Crystal, Symmetry, Case, Theory, Remark, Result, expt.
BeAg2GeSe4, I-4, -, PET-OMat-S (machine-learned potential), -, volume 23.6 Å³/atom, -
Y5Si2O12, C2/m, -, DFT-r2SCAN, -, average distance from the Si site to its 6 nearest neighbors 1.812 Å, -
anhydrite (calcium sulfate), Cmcm, -, PET-MAD-S 1.6 (machine-learned potential), -, "lattice thermal conductivity at 300 K, averaged over x, y and z 4.765 W m-1 K-1; κ_l,avg (300 K, no isotope scattering) 4.799 W m-1 K-1", thermal conductivity = 5.1 W/(m K) (anhydrite)
ZrZnGa2, P4/mmm, -, PET-OMat-S (machine-learned potential), -, elastic stiffness coefficient c44 51.77 GPa; Poisson's ratio (Voigt–Reuss–Hill average) 0.263; longitudinal sound velocity v_l (polycrystalline) 4.856 km/s; transverse wave speed c_T in a polycrystalline solid 2.754 km/s; θ_D^el 354.9 K, -
ordered KSe0.75S0.25, P3m1, -, DFT-PBEsol, -, bulk modulus B 16 GPa, -
Sc4S, R-3m, at 2 GPa, DFT (LDA), -, mean density of states in a window of roughly ±0.2 eV centred on E_F 1.283 states/eV per atom, -
MnIn2S2Se2, P1, constrained to the MnGa2S2Se2 lattice, DFT-HSE06, without LO-TO splitting, highest optical phonon frequency at Γ 342 cm^-1, -
ordered Ga0.8Al0.2P0.8As0.2, I-4m2, -, PET-OMAD-S (machine-learned potential), -, lowest q = 0 optical phonon frequency ν_opt (minus sign if imaginary) 67.25 cm^-1, -